DFT results

Within DFT (PBEsol), Cr₂Hf₄N₇V (C2/m) is found to have a theoretical density of 10.99 g/cc, a mean NN distance of 2.133 Å, a cell parameter a of 9.740 Å, a unit cell dimension b of 4.396 Å, a c of 6.886 Å and a β angle of the conventional unit cell of 97.92 degrees. AgRu (P-6m2) was studied in DFT (PBE), where its theoretical density equals 11.01 g/cc, its mean NN distance equals 2.743 Å, its cell parameter a equals 2.743 Å, its c equals 4.836 Å and its mean bond length between the Ru site and its 12 nearest neighbours equals 2.817 Å. Cd₆S₅Se (P-3m1) was studied in DFT (PBEsol), where its theoretical density equals 6.269 g/cc, its mean NN distance equals 2.712 Å, its cell parameter a equals 3.846 Å, its c equals 18.89 Å and its mean bond length between the Cd site and its 6 nearest neighbours equals 2.722 Å. Within PBE+D3(BJ), Ga₄SSeTe₂ (Pm) (remark: doubtful) is found to have a theoretical density of 5.060 g/cc. O₄SiZr (Cmmm) was studied in DFT (PBE), where its theoretical density equals 4.810 g/cc, its mean NN distance equals 1.867 Å, its cell parameter a equals 6.413 Å, its unit cell dimension b equals 6.613 Å, its c equals 2.984 Å and its mean bond length between the Zr site and its 6 nearest neighbours equals 2.087 Å. Measurements on O4SiZr (zircon, I41/amd) find a density of 4.65 g/cm³. Within DFT (PBE), Ga₂PSb (R3m) is found to have a theoretical density of 4.795 g/cc, a mean NN distance of 2.465 Å, a cell parameter a of 4.146 Å, a c of 20.39 Å and a mean bond length between the Ga site and its 4 nearest neighbours of 2.545 Å. Within DFT (PBE), O₄SiTi (Cmmm) is found to have a theoretical density of 4.138 g/cc, a mean NN distance of 1.840 Å, a cell parameter a of 6.295 Å, a unit cell dimension b of 6.360 Å, a c of 2.805 Å and a mean bond length between the Ti site and its 6 nearest neighbours of 1.958 Å. BrPSn (P3m1) was studied in r2SCAN+D3(BJ), where its theoretical density equals 4.728 g/cc, its mean NN distance equals 2.681 Å, its cell parameter a equals 3.876 Å, its c equals 6.199 Å and its mean bond length between the P site and its 3 nearest neighbours equals 2.518 Å. Within r2SCAN meta-GGA, wurtzstannite Ag₂S₄SnZn is found to have a theoretical density of 4.772 g/cc, a mean NN distance of 2.395 Å, a cell parameter a of 7.719 Å, a unit cell dimension b of 7.168 Å, a c of 6.642 Å and a shortest interatomic distance involving Sn of 2.403 Å. In the lab, Ag2S4SnZn (pirquitasite, I-4) shows a density of 4.822 g/cm³ (X-ray density, natural mineral). BaSrW2O6 (Fm-3m) was studied in DFT (PBEsol), where its theoretical density equals 8.900 g/cc, its mean NN distance equals 2.168 Å, its cell parameter a equals 8.010 Å and its mean bond length between the W site and its 6 nearest neighbours equals 2.002 Å. Within DFT (PBEsol), GaN₆Sc₅ (C2/m) is found to have a theoretical density of 4.791 g/cc, a mean NN distance of 2.204 Å, a cell parameter a of 10.37 Å, a unit cell dimension b of 3.140 Å, a c of 8.928 Å and a β angle of the conventional unit cell of 115.5 degrees. Within DFT (PBE), Cu₆S₃SeTe₂ (P3m1) is found to have a theoretical density of 5.468 g/cc, a mean NN distance of 2.343 Å, a cell parameter a of 3.795 Å, a c of 19.76 Å and a mean bond length between the Cu site and its 4 nearest neighbours of 2.387 Å. Cu₂S (Pn-3m) (biaxial ε∥ = -1.5%, (001) plane) was studied in r2SCAN meta-GGA, where its theoretical density equals 4.484 g/cc, its mean NN distance equals 2.124 Å, its shortest S–X distance (X in the first shell) equals 2.124 Å, its maximum first-shell bond length around sulfur equals 2.124 Å and its εzz (z normal to the (001) plane) equals 2.744 %. Measurements on unstrained Cu2S (orthorhombic) find a density of 5.6 g/cm³ (298 K). Within DFT (PBE), MgO₆Ti₂Zn (R3) is found to have a theoretical density of 4.410 g/cc, a mean NN distance of 1.915 Å, a cell parameter a of 5.108 Å, a c of 14.07 Å and a mean bond length between the Zn site and its 6 nearest neighbours of 2.160 Å. BiLiSe₃ (R-3c) was studied in DFT (PBE), where its theoretical density equals 5.817 g/cc, its mean NN distance equals 2.554 Å, its cell parameter a equals 7.748 Å, its c equals 14.92 Å and its mean bond length between the Se site and its 3 nearest neighbours equals 2.769 Å. Within DFT (PBE), BaO₆PbSrZr (Pmm2) is found to have a theoretical density of 6.667 g/cc, a mean NN distance of 2.234 Å, a cell parameter a of 5.984 Å, a unit cell dimension b of 6.011 Å, a c of 4.288 Å and a mean bond length between the Zr site and its 5 nearest neighbours of 2.076 Å. Within DFT (PBEsol), RuCo3Si4 (R3) is found to have a theoretical density of 7.226 g/cc, a mean NN distance of 2.305 Å, a cell parameter a of 6.315 Å, a c of 7.790 Å and a mean bond length between the Ru site and its 13 nearest neighbours of 2.584 Å. Within DFT (PBEsol), Ag₃Ru₇ (P-6m2) is found to have a theoretical density of 11.99 g/cc, a mean NN distance of 2.636 Å, a cell parameter a of 2.722 Å, a c of 22.25 Å and a mean bond length between the Ag site and its 12 nearest neighbours of 2.811 Å. Within r2SCAN meta-GGA, AuCs₂I₆Lu (P4/mmm) is found to have a theoretical density of 5.183 g/cc, a mean NN distance of 3.141 Å, a cell parameter a of 5.880 Å, a c of 12.97 Å and a mean bond length between the Lu site and its 6 nearest neighbours of 2.938 Å. MnSiZr (Pnma) (ferromagnetic (010) planes stacked antiferromagnetically) was studied in DFT (PBEsol), where its theoretical density equals 6.360 g/cc and its mean NN distance equals 2.499 Å. MnFeNi6 (P4/mmm) was studied in DFT (PBEsol), where its theoretical density equals 8.964 g/cc, its mean NN distance equals 2.461 Å, its cell parameter a equals 3.500 Å, its c equals 7.002 Å and its mean bond length between the Ni site and its 12 nearest neighbours equals 2.475 Å. Within PBE+D3(BJ), RuSe₂ (P-3m1) is found to have a theoretical density of 7.618 g/cc, a mean NN distance of 2.482 Å, a cell parameter a of 3.536 Å, a c of 5.216 Å and a shortest interatomic distance involving Ru of 2.482 Å. Experimentally, RuSe2 (pyrite, Pa-3) has a density of 8.25 g/cm³. Within PBE+D3(BJ), B₅N₈Sc₃ (P3m1) is found to have a theoretical density of 3.150 g/cc, a mean NN distance of 1.756 Å, a cell parameter a of 2.670 Å, a c of 25.69 Å and an average distance from the Sc site to the atoms in its nearest-neighbour shell of 2.099 Å. Within r2SCAN meta-GGA, Ge₅Sb₈Si (Pm) is found to have a theoretical density of 5.173 g/cc, a mean NN distance of 2.648 Å, a cell parameter a of 10.96 Å, a unit cell dimension b of 4.053 Å, a c of 11.16 Å and a β angle of the conventional unit cell of 117.8 degrees.